Calculated properties

Within DFT-PBEsol, TiNi₃Li₂ (P4/mmm) is found to have a G_VRH of 46.60 GPa, a modulus of elasticity (Hill average) of 122.0 GPa, a second-order elastic constant C11 of 146.6 GPa, a second-order elastic constant C12 of 112.0 GPa, a second-order elastic constant C13 of 68.32 GPa and a second-order elastic constant C33 of 168.1 GPa.